Computed values

Formula & Case & Theory & Remark & Result \\
\hline
amorphous InGaO_x (In/Ga = 3/1) & O atom (bonded to 3 In and 1 Ga; 3.58 Å from the defect) at an O vacancy holding two H (charge +2; as one H on metal and a hydroxyl; the missing O was bonded to 1 In and 2 Ga; nearest metals Ga at 1.7 Å, Ga at 2.2 Å, In at 2.4 Å, In at 3.2 Å and Ga at 3.4 Å) & r2SCAN meta-GGA & not checked against measurements; a learned potential made the glass; includes a lasting rearrangement of the glass; without the cell's charged background, about 0.2 eV higher per unit of positive charge; with the core hole its sign may differ & O 1s binding energy shift without final-state effects, relative to the O average in the defect-free film 0.41 eV; initial-state chemical shift of the O 1s XPS binding energy from the same atom's defect-free value 0.01 eV \\
amorphous In-Ga-Zn oxide (In:Ga:Zn = 2:1:2) & O atom (neighbours Zn at 2.05 Å (which has 4 O), In at 2.16 Å (5 O), In at 2.32 Å (5 O), In at 2.32 Å (5 O)), defect-free, quenched sample 1 & r2SCAN meta-GGA & not checked against measurements; a learned potential made the glass & O 1s binding energy shift without final-state effects, relative to the O average in the defect-free film -0.15 eV \\
amorphous InGaZnO4 of low density (4.75 g/cm³) & O atom (bonded to 2 In and 1 Ga; 3.83 Å from the defect) at interstitial H (charge +1; as a hydroxyl; nearest metals Ga at 2.4 Å, Zn at 2.6 Å, Ga at 3.2 Å, In at 3.2 Å and Ga at 3.4 Å) & r2SCAN meta-GGA & not checked against measurements; a learned potential made the glass; includes a lasting rearrangement of the glass; without the cell's charged background, about 0.2 eV higher per unit of positive charge; with the core hole its sign may differ & O 1s binding energy shift without final-state effects, relative to the O average in the defect-free film -0.17 eV; initial-state chemical shift of the O 1s XPS binding energy from the same atom's defect-free value 0.16 eV \\
amorphous In-Ga-Zn oxide (In:Ga:Zn = 1:1:4) & O atom (bonded to 1 In, 1 Ga and 2 Zn; 2.87 Å from the defect) at interstitial H (charge +1; as a hydroxyl; nearest metals Ga at 2.5 Å, Zn at 2.5 Å, Zn at 2.6 Å, Zn at 2.7 Å and In at 2.8 Å) & r2SCAN meta-GGA & not checked against measurements; a learned potential made the glass; without the cell's charged background, about 0.2 eV higher per unit of positive charge; with the core hole its sign may differ & O 1s binding energy shift without final-state effects, relative to the O average in the defect-free film 0.06 eV; initial-state chemical shift of the O 1s XPS binding energy from the same atom's defect-free value 0.02 eV \\
amorphous InGaZnO_x (In/Ga/Zn molar ratio 2/2/1) & O atom (bonded to 1 In and 2 Ga; 3.57 Å from the defect) at interstitial H (charge -1; as a hydroxyl; nearest metals Ga at 2.4 Å, Zn at 2.4 Å, Ga at 2.6 Å, In at 2.8 Å and Zn at 2.9 Å) & r2SCAN meta-GGA & not checked against measurements; a learned potential made the glass; it may ionize in a larger cell; metals trap two of the electrons, and in HSE06 such forms are almost never as stable as charge +1; without the cell's charged background, about 0.2 eV higher per unit of positive charge; with the core hole its sign may differ & O 1s binding energy shift without final-state effects, relative to the O average in the defect-free film -0.35 eV; initial-state chemical shift of the O 1s XPS binding energy from the same atom's defect-free value -0.33 eV \\
amorphous InGaZnO_x (In/Ga/Zn molar ratio 5/1/6) & O atom (bonded to 1 In and 3 Zn; 2.41 Å from the defect) at interstitial H (charge +1; as a hydroxyl; nearest metals Zn at 2.2 Å, Zn at 2.3 Å, Zn at 2.4 Å, In at 2.8 Å and In at 2.9 Å) & r2SCAN meta-GGA & not checked against measurements; a learned potential made the glass; without the cell's charged background, about 0.2 eV higher per unit of positive charge; with the core hole its sign may differ & O 1s binding energy shift without final-state effects, relative to the O average in the defect-free film -0.10 eV; initial-state chemical shift of the O 1s XPS binding energy from the same atom's defect-free value 0.33 eV \\
amorphous Ga2O3 & O atom (bonded to 3 Ga; 3.60 Å from the defect) at an O vacancy holding two H (charge +2; as one H on metal and a hydroxyl; the missing O was bonded to 3 Ga; nearest metals Ga at 1.8 Å, Ga at 1.8 Å, Ga at 2.6 Å, Ga at 3.1 Å and Ga at 3.5 Å) & r2SCAN meta-GGA & not checked against measurements; a learned potential made the glass; without the cell's charged background, about 0.2 eV higher per unit of positive charge; with the core hole its sign may differ & O 1s binding energy shift without final-state effects, relative to the O average in the defect-free film 0.13 eV; initial-state chemical shift of the O 1s XPS binding energy from the same atom's defect-free value 0.13 eV \\
amorphous InGaZnO_x (In/Ga/Zn molar ratio 4/1/1) & O atom (bonded to 3 In and 1 Zn; 2.61 Å from the defect) at an O vacancy holding one H (charge -1; as H on metal; the missing O was bonded to 2 In, 1 Ga and 1 Zn; nearest metals Zn at 1.8 Å, In at 1.8 Å, Zn at 2.5 Å, In at 2.7 Å and In at 3.5 Å) & r2SCAN meta-GGA & not checked against measurements; a learned potential made the glass; it may ionize in a larger cell; metals trap two of the electrons, and in HSE06 such forms are almost never as stable as charge +1; without the cell's charged background, about 0.2 eV higher per unit of positive charge; with the core hole its sign may differ & O 1s binding energy shift without final-state effects, relative to the O average in the defect-free film -0.19 eV; initial-state chemical shift of the O 1s XPS binding energy from the same atom's defect-free value 0.21 eV \\